Calculations on the (01-12) surface of MgMn(CO3)2 in R-3 (ending in half a plane of C2O2 over 2 O, from the bulk band edges) with hybrid DFT (HSE06) yield a conduction band minimum below the vacuum level of 2.30 eV. Calculations on Zr on La's site in hexagonal La2O3 in P-3m1 with r2SCAN with HSE06 band edges (remark: further charges may be stable) yield an ε(-/+) − Ev of 4.71 eV and an Ec − ε(-/+) of 0.58 eV. With r2SCAN+rVV10, we obtain for ErHCl in R-3m a geometric thickness of one layer (without vdW radii) of 6.02 angstrom, a strain ε of the layer when freed from the bulk of 0.0 %, a bulk interlayer spacing of 8.98 angstrom and a distance of closest approach between atoms of different layers of 3.65 angstrom. With DFT (r2SCAN), we obtain for the (010) facet of Nb1 Sn1 Ti1 in Cmcm (Ti termination above Sn) a surface energy per unit area of 1.03 J/m2. Calculations on O incorporated on the N sublattice (O(N)) in β-strontium carbodiimide with hybrid DFT (HSE06) yield an ε(0/+) − Ev of 3.19 eV, an Ec − ε(0/+) of 1.19 eV, an ε(-/0) − Ev of 3.30 eV and an Ec − ε(-/0) of 1.08 eV. With DFT (r2SCAN), we obtain for the (10-1) facet of high-temperature trivanadium pentoxide (O termination above O and V) an electron work function of 5.27 eV. With DFT (r2SCAN), we obtain for the (101) surface of LaNi2Ge2 in I4/mmm (ending in Ge over Ni) an electron work function of 4.54 eV. With DFT (r2SCAN), we obtain for an excess electron self-trapped as a small polaron in SrMoO4 (strontium molybdate(VI)) in P21/c a stabilisation energy of the self-trapped state of 1.10 eV, a depth of the level below the bottom of the conduction band of 2.34 eV, a distortion energy E_dist of 1.24 eV and a hopping barrier of 0.45 eV.